Relaxed structures from a DFT study of Mg on Si's site at the C core of the basal 90° Shockley partial in SiC (P63mc)

They can include metastable forms and reference structures, such as a clean host or a free molecule. Learned potentials proposed many of the starting structures, and made any amorphous part.

The defect in the dipole's cell (C448MgSi447, charge -1, net moment 1 μB), relaxed in r2SCAN:
896
Lattice="19.5304 -20.1947 -1.4829 17.7455 20.1947 1.5496 0 0 12.3107" pbc="T T T"
C 7.019 -2.977 -0.068
Si 5.341 -2.253 -0.091
C 19.105 -17.969 -0.033
Si 20.905 -17.346 -0.032
C 20.985 -15.451 -0.009
C 15.69 -15.425 -0.014
Si 17.464 -14.802 -0.008
Si 22.78 -14.827 -0.002
C 17.5 -12.909 0.013
C 22.816 -12.92 0.023
Si 15.737 -12.277 0.014
Si 21.043 -12.286 0.021
Si 26.39 -12.307 0.045
C 10.429 -10.42 0.025
C 15.736 -10.398 0.033
C 21.052 -10.391 0.04
Si 13.962 -9.779 0.034
Si 19.272 -9.76 0.04
Si 24.619 -9.744 0.049
C 8.647 -7.959 0.009
Si 10.42 -7.361 0.04
C 31.813 -5.312 0.027
Si 6.939 -4.854 -0.024
Si 28.179 -4.572 0.035
C 33.736 -2.809 -0.007
C 28.17 -2.599 0
Si 31.969 -2.148 -0.023
C 26.398 -10.388 0.051
C 13.94 -7.903 0.052
C 19.25 -7.864 0.059
C 24.615 -7.827 0.064
C 29.973 -7.817 0.051
Si 15.696 -7.261 0.058
Si 21.021 -7.23 0.065
Si 26.398 -7.174 0.065
C 10.411 -5.516 0.064
C 15.646 -5.382 0.08
C 20.968 -5.339 0.086
C 26.383 -5.253 0.08
Si 12.14 -4.824 0.081
Si 17.391 -4.728 0.087
Si 22.736 -4.692 0.093
C 12.088 -2.949 0.121
C 17.283 -2.838 0.108
C 22.621 -2.799 0.123
Si 10.321 -2.448 0.146
Si 15.484 -2.22 0.119
Si 20.792 -2.187 0.116
Si 26.225 -2.074 0.131
C 15.289 -0.334 0.125
C 20.579 -0.304 0.134
Si 18.771 0.321 0.122
Si 13.451 0.266 0.19
Si 24.047 0.369 0.193
C 9.779 -0.652 0.314
C 25.842 -0.22 0.299
C 8.387 -0.569 1.11
C 29.622 -0.194 1.302
C 2.936 -0.318 1.415
Si 4.771 0.294 1.377
Si 31.413 0.387 1.424
C 4.942 2.185 1.435
Si 6.789 2.763 1.446
Si 18.247 -17.333 1.507
C 23.659 -15.471 1.533
C 18.33 -15.441 1.528
Si 14.834 -14.777 1.528
Si 20.113 -14.812 1.533
C 14.858 -12.896 1.549
Si 7.768 -7.355 1.542
C 7.781 -5.502 1.528
C 4.438 -2.878 1.456
C 31 -2.756 1.529
Si 7.905 -2.402 1.465
Si 2.717 -2.213 1.456
Si 34.671 -2.184 1.526
Si 29.209 -2.049 1.499
C 34.881 -0.291 1.489
Si 36.686 0.334 1.502
C 31.588 2.275 1.498
Si 33.362 2.882 1.512
Si 28.167 3.019 1.525
C 6.824 4.679 1.497
C 28.18 4.866 1.54
Si 29.949 5.449 1.539
C 12.208 9.789 1.549
Si 10.43 10.445 1.542
Si 15.776 10.41 1.55
C 15.8 12.313 1.53
C 21.1 12.282 1.536
Si 17.585 12.932 1.528
Si 22.873 12.885 1.539
Si 12.242 12.979 1.528
C 17.645 14.825 1.508
C 22.911 14.762 1.517
Si 14.1 15.487 1.503
Si 19.436 15.452 1.505
C 19.555 17.349 1.475
Si 17.813 17.996 1.473
C 20.152 -12.913 1.555
C 25.49 -12.941 1.577
Si 13.092 -12.273 1.551
Si 18.384 -12.283 1.556
Si 23.715 -12.294 1.568
C 13.088 -10.409 1.568
C 18.388 -10.395 1.575
C 23.725 -10.387 1.583
Si 11.313 -9.81 1.567
Si 16.613 -9.765 1.576
Si 21.942 -9.754 1.583
Si 27.291 -9.741 1.593
C 11.301 -7.951 1.579
C 16.588 -7.878 1.595
C 21.927 -7.85 1.601
C 27.296 -7.812 1.6
Si 13.052 -7.296 1.594
Si 18.35 -7.243 1.601
Si 23.706 -7.208 1.606
Si 29.08 -7.166 1.589
C 13.017 -5.426 1.621
C 18.295 -5.357 1.623
C 23.665 -5.309 1.626
C 29.092 -5.231 1.576
Si 9.546 -4.922 1.61
Si 14.756 -4.759 1.626
Si 20.052 -4.714 1.629
Si 30.925 -4.657 1.563
Si 25.444 -4.644 1.63
C 15.937 2.201 1.641
C 21.249 2.228 1.643
C 10.482 2.292 1.593
C 26.432 2.388 1.637
Si 12.269 2.793 1.619
Si 17.696 2.835 1.634
Si 22.986 2.875 1.643
C 12.253 4.71 1.593
C 17.615 4.726 1.607
C 22.921 4.758 1.609
Si 8.632 5.306 1.556
Si 14.022 5.345 1.597
Si 19.377 5.363 1.605
Si 24.663 5.428 1.596
C 8.635 7.238 1.552
C 13.998 7.255 1.575
C 19.34 7.257 1.582
C 24.643 7.297 1.578
C 29.955 7.317 1.559
Si 12.207 7.873 1.566
Si 17.558 7.879 1.577
Si 22.868 7.891 1.58
Si 28.18 7.918 1.563
C 17.551 9.772 1.557
C 22.856 9.762 1.564
Si 21.089 10.395 1.557
Si 26.397 10.375 1.568
C 9.566 -3.095 1.676
C 14.665 -2.885 1.653
C 19.935 -2.822 1.652
C 25.351 -2.744 1.667
Si 12.884 -2.262 1.67
Si 18.124 -2.202 1.651
Si 23.486 -2.157 1.667
C 12.716 -0.444 1.703
C 17.927 -0.318 1.663
C 23.22 -0.279 1.718
Si 16.108 0.305 1.67
Si 21.418 0.337 1.678
Si 26.624 0.543 1.881
Mg 10.679 0.253 2
Si 7.532 0.199 2.8
Si 28.833 0.548 2.806
C 5.627 -0.363 2.881
C 19.105 -17.97 3.044
Si 20.905 -17.346 3.045
C 7.008 -2.993 3.007
Si 5.337 -2.254 2.983
C 32.239 -0.262 2.977
Si 2.078 0.32 2.962
Si 34.038 0.35 3.022
C 7.695 2.102 2.978
C 2.244 2.213 2.985
C 34.207 2.239 3.048
C 29.01 2.394 3.042
Si 4.062 2.824 2.981
Si 30.769 2.943 3.044
Si 5.936 5.332 3.036
C 14.976 14.844 3.046
C 20.289 14.806 3.048
Si 22.072 15.421 3.047
Si 16.78 15.466 3.042
C 16.896 17.364 3.017
C 20.985 -15.451 3.068
C 15.69 -15.425 3.063
Si 17.464 -14.802 3.069
Si 22.78 -14.828 3.075
C 17.5 -12.909 3.091
C 22.815 -12.921 3.1
Si 15.737 -12.277 3.092
Si 21.043 -12.287 3.099
Si 26.389 -12.308 3.124
C 10.429 -10.421 3.103
C 15.736 -10.398 3.111
C 21.052 -10.391 3.117
C 26.398 -10.389 3.129
Si 13.962 -9.779 3.111
Si 19.272 -9.76 3.118
Si 24.619 -9.745 3.126
C 8.646 -7.959 3.087
C 13.94 -7.903 3.13
C 19.25 -7.864 3.137
C 24.615 -7.827 3.142
C 29.973 -7.818 3.128
Si 10.419 -7.361 3.119
Si 15.695 -7.26 3.139
Si 21.021 -7.23 3.143
Si 26.399 -7.174 3.143
C 10.408 -5.517 3.146
C 31.813 -5.313 3.105
Si 6.934 -4.863 3.052
Si 28.179 -4.572 3.113
C 33.737 -2.809 3.071
C 28.17 -2.599 3.078
Si 31.969 -2.148 3.055
Si 9.558 2.727 3.104
C 9.518 4.669 3.126
C 14.934 4.712 3.141
C 20.275 4.736 3.149
C 25.546 4.829 3.135
C 30.813 4.815 3.072
Si 11.32 5.309 3.122
Si 16.706 5.351 3.141
Si 22.029 5.379 3.144
Si 27.301 5.464 3.09
C 11.312 7.236 3.107
C 16.672 7.253 3.119
C 21.995 7.264 3.122
C 27.295 7.323 3.1
Si 9.531 7.874 3.094
Si 14.886 7.878 3.112
Si 20.219 7.881 3.118
Si 25.519 7.909 3.113
C 9.537 9.799 3.082
C 14.883 9.779 3.093
C 20.207 9.766 3.099
C 25.51 9.768 3.107
Si 13.106 10.422 3.086
Si 18.438 10.403 3.092
Si 23.737 10.382 3.1
C 13.127 12.335 3.069
C 18.457 12.3 3.071
C 23.739 12.254 3.083
Si 14.921 12.947 3.066
Si 20.234 12.917 3.071
C 15.645 -5.382 3.163
C 20.968 -5.339 3.164
C 26.383 -5.253 3.157
Si 12.128 -4.806 3.162
Si 17.39 -4.728 3.166
Si 22.736 -4.692 3.171
C 12.063 -2.922 3.205
C 17.279 -2.837 3.189
C 22.621 -2.799 3.201
Si 15.478 -2.22 3.192
Si 20.791 -2.187 3.194
Si 26.225 -2.074 3.209
C 15.271 -0.335 3.225
C 20.578 -0.304 3.213
Si 13.419 0.263 3.227
Si 18.769 0.321 3.202
C 13.229 2.169 3.174
C 18.604 2.214 3.178
C 23.867 2.259 3.189
Si 15.003 2.812 3.169
Si 20.354 2.849 3.176
Si 25.57 2.968 3.174
Si 10.286 -2.375 3.268
Si 24.047 0.369 3.271
C 25.842 -0.22 3.377
C 9.741 -0.627 3.694
C 8.238 -0.607 4.269
C 29.623 -0.194 4.38
Si 4.765 0.288 4.45
C 4.435 -2.88 4.533
Si 2.715 -2.215 4.533
C 2.931 -0.32 4.493
Si 31.413 0.386 4.502
C 4.941 2.181 4.513
Si 6.788 2.762 4.522
Si 17.813 17.996 4.55
C 18.009 19.892 4.523
Si 18.248 -17.333 4.585
C 23.658 -15.471 4.611
C 18.329 -15.442 4.605
Si 14.834 -14.778 4.606
Si 20.112 -14.813 4.61
C 14.858 -12.896 4.627
C 20.152 -12.913 4.633
Si 13.092 -12.273 4.629
Si 18.384 -12.283 4.633
Si 23.713 -12.294 4.645
C 13.088 -10.409 4.646
Si 11.313 -9.81 4.645
Si 7.763 -7.36 4.62
C 7.769 -5.511 4.608
Si 30.925 -4.657 4.64
C 31 -2.756 4.607
Si 7.859 -2.427 4.561
Si 34.671 -2.184 4.603
Si 29.209 -2.049 4.577
C 34.882 -0.291 4.566
Si 36.686 0.333 4.579
C 31.588 2.274 4.575
Si 33.362 2.882 4.589
Si 28.167 3.019 4.602
C 6.821 4.678 4.575
C 28.18 4.866 4.618
Si 8.626 5.304 4.639
Si 29.949 5.449 4.616
C 8.633 7.237 4.635
C 29.955 7.317 4.637
Si 12.204 7.87 4.643
Si 28.18 7.918 4.641
C 12.207 9.786 4.627
C 17.551 9.771 4.634
C 22.855 9.762 4.641
Si 10.43 10.445 4.62
Si 15.777 10.41 4.628
Si 21.088 10.394 4.635
Si 26.397 10.375 4.645
C 15.8 12.313 4.608
C 21.098 12.28 4.614
Si 17.585 12.932 4.606
Si 22.87 12.882 4.617
Si 12.243 12.979 4.605
C 17.645 14.825 4.585
C 22.906 14.757 4.594
Si 14.1 15.487 4.581
Si 19.436 15.451 4.582
C 19.555 17.348 4.551
C 25.488 -12.942 4.654
C 18.388 -10.395 4.653
C 23.725 -10.387 4.661
Si 16.613 -9.765 4.654
Si 21.942 -9.754 4.66
Si 27.292 -9.742 4.671
C 11.301 -7.951 4.657
C 16.588 -7.878 4.674
C 21.927 -7.85 4.678
C 27.296 -7.813 4.678
Si 13.051 -7.294 4.669
Si 18.35 -7.242 4.679
Si 23.706 -7.208 4.684
Si 29.08 -7.166 4.666
C 13.014 -5.422 4.695
C 18.294 -5.356 4.701
C 23.665 -5.309 4.704
C 29.093 -5.231 4.654
Si 9.534 -4.933 4.689
Si 14.746 -4.749 4.702
Si 20.052 -4.713 4.707
Si 25.444 -4.644 4.707
C 14.644 -2.859 4.731
C 19.934 -2.821 4.73
C 25.351 -2.744 4.745
Si 12.852 -2.252 4.746
Si 18.123 -2.201 4.728
Si 23.486 -2.157 4.744
C 17.925 -0.316 4.744
Si 16.105 0.308 4.75
C 10.51 2.099 4.717
C 15.934 2.203 4.717
C 21.249 2.228 4.72
C 26.432 2.388 4.715
Si 12.298 2.766 4.707
Si 17.695 2.836 4.71
Si 22.986 2.875 4.721
C 12.236 4.678 4.672
C 17.614 4.726 4.685
C 22.921 4.758 4.687
Si 14.017 5.332 4.673
Si 19.377 5.363 4.682
Si 24.663 5.428 4.673
C 13.992 7.245 4.652
C 19.339 7.257 4.66
C 24.643 7.297 4.656
Si 17.558 7.879 4.654
Si 22.868 7.891 4.657
C 9.53 -3.12 4.764
C 12.562 -0.372 4.814
C 23.22 -0.279 4.796
Si 21.418 0.337 4.756
Si 10.67 0.184 4.976
Si 26.625 0.543 4.958
Si 7.467 0.185 5.857
Si 28.833 0.548 5.883
C 5.601 -0.367 5.973
Si 2.075 0.32 6.041
C 19.105 -17.97 6.122
Si 20.904 -17.346 6.123
C 20.984 -15.451 6.146
C 15.69 -15.426 6.141
Si 17.464 -14.802 6.147
Si 6.928 -4.869 6.137
C 6.988 -3.006 6.104
C 33.737 -2.809 6.149
Si 5.323 -2.261 6.068
Si 31.969 -2.148 6.132
C 32.239 -0.262 6.055
Si 34.038 0.349 6.1
C 7.682 2.097 6.055
C 2.242 2.212 6.062
C 34.207 2.239 6.126
C 29.01 2.394 6.119
Si 4.06 2.824 6.058
Si 30.769 2.942 6.122
C 30.813 4.815 6.15
Si 5.933 5.332 6.112
C 13.127 12.334 6.147
C 18.457 12.299 6.149
Si 14.921 12.947 6.143
Si 20.233 12.916 6.148
C 14.976 14.844 6.123
C 20.288 14.805 6.126
Si 22.07 15.418 6.125
Si 16.779 15.466 6.12
C 16.896 17.364 6.094
Si 22.778 -14.828 6.153
C 17.5 -12.909 6.168
C 22.814 -12.92 6.178
Si 15.737 -12.277 6.169
Si 21.043 -12.286 6.176
Si 26.389 -12.311 6.2
C 10.429 -10.421 6.18
C 15.736 -10.398 6.188
C 21.052 -10.391 6.195
C 26.399 -10.391 6.206
Si 13.962 -9.779 6.188
Si 19.272 -9.76 6.195
Si 24.619 -9.745 6.204
C 8.647 -7.96 6.165
C 13.94 -7.901 6.206
C 19.25 -7.864 6.215
C 24.615 -7.828 6.219
C 29.974 -7.817 6.206
Si 10.42 -7.362 6.197
Si 15.694 -7.257 6.214
Si 21.021 -7.23 6.22
Si 26.399 -7.174 6.22
C 10.411 -5.519 6.224
C 15.642 -5.375 6.237
C 20.968 -5.339 6.241
C 26.383 -5.253 6.235
C 31.813 -5.312 6.182
Si 12.132 -4.813 6.237
Si 17.388 -4.726 6.242
Si 22.736 -4.692 6.249
Si 28.179 -4.572 6.191
C 28.17 -2.599 6.156
Si 9.546 2.692 6.208
C 9.525 4.634 6.193
C 14.934 4.713 6.22
C 20.276 4.736 6.226
C 25.546 4.829 6.213
Si 11.319 5.298 6.202
Si 16.707 5.352 6.218
Si 22.029 5.379 6.222
Si 27.301 5.464 6.168
C 11.31 7.227 6.184
C 16.671 7.253 6.196
C 21.996 7.265 6.199
C 27.295 7.323 6.178
Si 9.53 7.873 6.171
Si 14.884 7.874 6.189
Si 20.219 7.881 6.196
Si 25.519 7.909 6.191
C 9.538 9.798 6.16
C 14.883 9.776 6.169
C 20.207 9.765 6.176
C 25.51 9.767 6.185
Si 13.105 10.421 6.163
Si 18.438 10.403 6.17
Si 23.736 10.38 6.178
C 23.735 12.25 6.161
C 12.071 -2.928 6.282
C 17.274 -2.835 6.265
C 22.621 -2.799 6.278
Si 10.301 -2.399 6.31
Si 15.473 -2.217 6.27
Si 20.792 -2.187 6.271
Si 26.225 -2.074 6.286
C 15.25 -0.333 6.296
C 20.579 -0.304 6.291
Si 13.414 0.282 6.328
Si 18.77 0.323 6.279
Si 24.048 0.369 6.348
C 13.243 2.175 6.265
C 18.605 2.215 6.254
C 23.868 2.259 6.266
Si 15.015 2.817 6.251
Si 20.355 2.85 6.253
Si 25.57 2.968 6.252
C 25.843 -0.22 6.454
C 9.871 -0.57 6.65
C 8.288 -0.562 7.295
C 29.623 -0.194 7.457
Si 4.753 0.29 7.532
C 4.428 -2.881 7.617
Si 7.882 -2.399 7.616
Si 2.71 -2.215 7.614
C 2.925 -0.319 7.575
C 34.882 -0.291 7.645
Si 31.413 0.386 7.58
C 4.937 2.183 7.591
Si 6.782 2.767 7.598
C 19.553 17.348 7.63
Si 17.812 17.996 7.628
C 18.007 19.891 7.601
Si 18.247 -17.333 7.663
C 23.657 -15.47 7.688
C 18.329 -15.441 7.683
Si 14.834 -14.778 7.683
Si 20.112 -14.812 7.688
C 14.858 -12.896 7.705
C 20.152 -12.913 7.711
C 25.487 -12.94 7.731
Si 13.092 -12.274 7.706
Si 18.384 -12.283 7.711
Si 23.713 -12.293 7.722
C 13.089 -10.409 7.723
C 18.388 -10.395 7.73
C 23.724 -10.386 7.738
Si 11.314 -9.811 7.722
Si 16.613 -9.765 7.731
Si 21.942 -9.754 7.738
Si 27.291 -9.742 7.748
C 11.303 -7.953 7.734
C 16.587 -7.876 7.75
Si 7.767 -7.357 7.699
Si 13.052 -7.297 7.747
Si 29.08 -7.166 7.744
C 7.778 -5.505 7.686
C 29.093 -5.231 7.731
Si 30.925 -4.657 7.718
C 31 -2.756 7.685
Si 34.671 -2.184 7.682
Si 29.209 -2.049 7.655
Si 36.687 0.333 7.658
C 31.588 2.274 7.653
Si 33.362 2.882 7.667
Si 28.167 3.019 7.68
C 6.82 4.68 7.651
C 28.18 4.866 7.696
Si 8.629 5.292 7.713
Si 29.949 5.449 7.694
C 8.636 7.228 7.707
C 13.992 7.244 7.731
C 19.339 7.257 7.738
C 24.643 7.297 7.733
C 29.955 7.317 7.714
Si 12.203 7.868 7.721
Si 17.558 7.879 7.732
Si 22.868 7.891 7.735
Si 28.18 7.918 7.718
C 12.207 9.784 7.703
C 17.551 9.771 7.712
C 22.855 9.761 7.72
Si 10.431 10.446 7.697
Si 15.776 10.409 7.705
Si 21.087 10.393 7.712
Si 26.397 10.375 7.723
C 15.8 12.312 7.685
C 21.096 12.278 7.692
Si 17.584 12.932 7.684
Si 22.868 12.88 7.694
Si 12.243 12.979 7.683
C 17.644 14.825 7.663
C 22.901 14.753 7.674
Si 14.1 15.488 7.659
Si 19.435 15.451 7.66
C 21.927 -7.85 7.756
C 27.296 -7.813 7.756
Si 18.35 -7.242 7.756
Si 23.706 -7.208 7.761
C 13.016 -5.425 7.772
C 18.294 -5.355 7.777
C 23.665 -5.309 7.781
Si 9.541 -4.92 7.761
Si 14.748 -4.75 7.78
Si 20.051 -4.713 7.784
Si 25.445 -4.644 7.785
C 9.552 -3.091 7.828
C 14.647 -2.859 7.809
C 19.933 -2.821 7.807
C 25.352 -2.744 7.822
Si 12.86 -2.256 7.828
Si 18.122 -2.201 7.805
Si 23.486 -2.156 7.822
C 17.921 -0.316 7.817
Si 16.101 0.309 7.826
Si 21.42 0.338 7.833
C 10.51 2.092 7.803
C 15.938 2.203 7.796
C 21.25 2.229 7.797
C 26.432 2.388 7.793
Si 12.303 2.771 7.794
Si 17.699 2.836 7.789
Si 22.986 2.875 7.798
C 12.236 4.678 7.753
C 17.615 4.727 7.762
C 22.922 4.759 7.764
Si 14.019 5.333 7.753
Si 19.378 5.363 7.76
Si 24.663 5.428 7.751
C 12.577 -0.373 7.906
C 23.222 -0.279 7.873
Si 26.625 0.543 8.036
Si 10.706 0.191 8.061
Si 7.49 0.206 8.915
C 5.616 -0.362 9.043
Si 28.834 0.548 8.961
Si 5.331 -2.256 9.14
C 32.239 -0.262 9.133
Si 2.076 0.321 9.122
C 7.685 2.108 9.13
C 2.242 2.213 9.142
Si 4.059 2.826 9.137
C 19.105 -17.969 9.2
Si 20.904 -17.345 9.201
C 20.985 -15.451 9.224
C 15.69 -15.425 9.219
Si 17.464 -14.802 9.225
Si 22.779 -14.827 9.231
C 17.5 -12.909 9.246
Si 15.737 -12.277 9.247
C 8.648 -7.959 9.243
Si 6.933 -4.858 9.209
C 7.005 -2.987 9.166
C 33.737 -2.809 9.226
C 28.17 -2.599 9.233
Si 31.969 -2.148 9.21
Si 34.038 0.35 9.178
C 34.207 2.239 9.204
C 29.01 2.394 9.197
Si 30.769 2.942 9.2
C 30.813 4.815 9.227
Si 5.931 5.335 9.19
Si 27.301 5.464 9.246
Si 9.53 7.876 9.245
C 9.538 9.8 9.235
C 14.883 9.776 9.247
Si 13.106 10.421 9.24
Si 18.438 10.403 9.247
C 13.127 12.334 9.224
C 18.456 12.299 9.226
C 23.738 12.253 9.238
Si 14.921 12.947 9.22
Si 20.233 12.916 9.226
C 14.976 14.844 9.201
C 20.286 14.805 9.205
Si 22.067 15.418 9.204
Si 16.779 15.466 9.198
C 16.896 17.364 9.173
C 22.815 -12.92 9.256
Si 21.043 -12.286 9.254
Si 26.388 -12.306 9.276
C 10.429 -10.421 9.258
C 15.736 -10.399 9.265
C 21.052 -10.39 9.272
C 26.397 -10.387 9.284
Si 13.963 -9.78 9.266
Si 19.272 -9.76 9.273
Si 24.618 -9.744 9.282
C 13.941 -7.903 9.283
C 19.25 -7.864 9.292
C 24.615 -7.827 9.297
C 29.973 -7.817 9.283
Si 10.421 -7.363 9.271
Si 15.695 -7.258 9.291
Si 21.021 -7.23 9.298
Si 26.399 -7.174 9.298
C 10.413 -5.519 9.294
C 15.643 -5.376 9.314
C 20.968 -5.339 9.318
C 26.383 -5.253 9.312
C 31.813 -5.312 9.26
Si 12.137 -4.819 9.316
Si 17.39 -4.727 9.32
Si 22.736 -4.692 9.326
Si 28.179 -4.572 9.268
C 17.277 -2.835 9.342
Si 20.792 -2.187 9.348
C 13.247 2.175 9.344
C 18.607 2.215 9.332
C 23.868 2.259 9.344
Si 9.549 2.699 9.295
Si 15.019 2.818 9.331
Si 20.356 2.85 9.331
Si 25.57 2.968 9.329
C 9.526 4.638 9.268
C 14.936 4.714 9.298
C 20.276 4.737 9.304
C 25.546 4.829 9.291
Si 11.32 5.302 9.283
Si 16.708 5.353 9.296
Si 22.03 5.379 9.299
C 11.31 7.229 9.262
C 16.672 7.254 9.274
C 21.996 7.265 9.277
C 27.295 7.323 9.255
Si 14.884 7.875 9.267
Si 20.219 7.881 9.273
Si 25.519 7.909 9.269
C 20.207 9.765 9.254
C 25.51 9.767 9.263
Si 23.737 10.381 9.256
C 12.082 -2.935 9.36
C 22.621 -2.799 9.355
Si 10.318 -2.406 9.392
Si 15.478 -2.217 9.351
Si 26.225 -2.075 9.364
C 15.259 -0.333 9.374
C 20.581 -0.304 9.365
Si 13.428 0.281 9.42
Si 18.773 0.323 9.353
Si 24.048 0.369 9.426
C 25.843 -0.22 9.532
C 9.896 -0.57 9.708
C 8.307 -0.559 10.343
C 29.622 -0.194 10.535
Si 4.772 0.293 10.611
Si 18.247 -17.333 10.741
C 4.439 -2.876 10.693
Si 7.893 -2.394 10.685
Si 2.716 -2.214 10.692
Si 29.209 -2.049 10.732
C 2.938 -0.318 10.654
C 34.881 -0.29 10.723
Si 36.686 0.334 10.736
Si 31.413 0.386 10.658
C 4.941 2.186 10.668
C 31.588 2.275 10.731
Si 6.785 2.774 10.677
Si 33.362 2.882 10.745
C 6.82 4.686 10.726
C 17.644 14.825 10.741
Si 14.1 15.487 10.736
Si 19.435 15.452 10.739
C 19.553 17.349 10.711
Si 17.812 17.996 10.708
C 18.008 19.892 10.681
C 23.659 -15.47 10.766
C 18.33 -15.441 10.761
Si 14.834 -14.777 10.761
Si 20.113 -14.812 10.766
C 14.858 -12.896 10.782
C 20.152 -12.913 10.789
C 25.49 -12.94 10.81
Si 13.092 -12.273 10.784
Si 18.384 -12.283 10.789
Si 23.714 -12.294 10.8
C 13.088 -10.409 10.801
C 18.389 -10.395 10.808
C 23.725 -10.386 10.816
Si 11.313 -9.81 10.8
Si 16.613 -9.766 10.808
Si 21.942 -9.754 10.816
Si 27.291 -9.741 10.826
C 11.302 -7.951 10.812
C 16.588 -7.878 10.827
C 21.927 -7.85 10.834
C 27.295 -7.812 10.833
Si 7.765 -7.357 10.776
Si 13.053 -7.3 10.824
Si 18.351 -7.243 10.833
Si 23.705 -7.207 10.839
Si 29.08 -7.166 10.822
C 7.776 -5.505 10.761
C 13.019 -5.431 10.848
C 29.093 -5.231 10.809
Si 9.541 -4.934 10.832
Si 30.925 -4.657 10.796
C 31 -2.756 10.762
Si 34.671 -2.184 10.759
Si 28.167 3.019 10.758
C 12.238 4.683 10.83
C 17.616 4.727 10.84
C 22.921 4.758 10.842
C 28.18 4.866 10.774
Si 8.625 5.314 10.784
Si 14.02 5.335 10.832
Si 19.378 5.364 10.838
Si 24.663 5.428 10.829
Si 29.949 5.449 10.772
C 8.632 7.243 10.778
C 13.993 7.246 10.808
C 19.34 7.257 10.815
C 24.643 7.297 10.811
C 29.955 7.317 10.792
Si 12.205 7.872 10.798
Si 17.558 7.88 10.81
Si 22.868 7.891 10.813
Si 28.18 7.918 10.796
C 12.208 9.788 10.78
C 17.551 9.772 10.789
C 22.855 9.762 10.797
Si 10.43 10.446 10.774
Si 15.777 10.41 10.782
Si 21.088 10.394 10.79
Si 26.397 10.375 10.801
C 15.8 12.313 10.763
C 21.098 12.28 10.769
Si 17.585 12.932 10.761
Si 22.871 12.883 10.772
Si 12.243 12.979 10.76
C 22.906 14.759 10.751
C 18.295 -5.357 10.854
C 23.665 -5.309 10.859
Si 14.751 -4.752 10.859
Si 20.052 -4.714 10.861
Si 25.444 -4.644 10.862
C 9.553 -3.113 10.888
C 14.653 -2.862 10.887
C 19.936 -2.822 10.884
C 25.351 -2.745 10.9
Si 12.866 -2.258 10.909
Si 18.126 -2.201 10.882
Si 23.486 -2.157 10.899
C 17.933 -0.316 10.89
Si 16.12 0.308 10.901
Si 21.419 0.337 10.911
C 10.511 2.105 10.878
C 15.941 2.204 10.873
C 21.249 2.228 10.876
C 26.432 2.388 10.87
Si 12.307 2.774 10.876
Si 17.699 2.837 10.867
Si 22.986 2.875 10.876
C 12.587 -0.375 10.983
C 23.22 -0.279 10.951
Si 10.721 0.21 11.139
Si 26.624 0.543 11.114
Si 7.525 0.227 11.993
Si 28.833 0.548 12.039
C 5.641 -0.36 12.126
C 32.239 -0.262 12.21
Si 2.078 0.322 12.198
C 7.695 2.121 12.205
C 2.243 2.214 12.218
Si 4.061 2.826 12.215
Si 34.038 0.35 12.256
C 34.207 2.24 12.282
C 29.01 2.394 12.275
Si 30.769 2.943 12.277
C 9.517 4.683 12.323
C 30.813 4.815 12.305
Si 5.935 5.334 12.269
Si 27.301 5.464 12.324
C 11.312 7.24 12.338
C 27.295 7.323 12.333
Si 9.53 7.877 12.323
Si 14.886 7.878 12.344
Si 25.519 7.909 12.346
C 9.537 9.801 12.314
C 14.883 9.779 12.324
C 20.207 9.766 12.332
C 25.51 9.768 12.341
Si 13.106 10.422 12.318
Si 18.438 10.403 12.325
Si 23.737 10.382 12.334
C 13.127 12.335 12.302
C 18.458 12.3 12.304
C 23.737 12.253 12.316
Si 14.92 12.947 12.298
Si 20.235 12.918 12.304
C 14.976 14.844 12.279
C 20.29 14.806 12.282
Si 22.072 15.421 12.281
Si 16.779 15.466 12.276
C 16.895 17.364 12.251
C 13.247 2.173 12.42
C 18.605 2.214 12.411
C 23.867 2.259 12.422
Si 9.561 2.755 12.375
Si 15.012 2.817 12.408
Si 20.355 2.849 12.409
Si 25.57 2.968 12.407
C 14.938 4.716 12.375
C 20.276 4.736 12.382
C 25.546 4.829 12.369
Si 11.321 5.316 12.36
Si 16.708 5.353 12.373
Si 22.029 5.379 12.377
C 16.673 7.254 12.351
C 21.996 7.265 12.355
Si 20.219 7.882 12.351
C 18.009 19.892 13.757
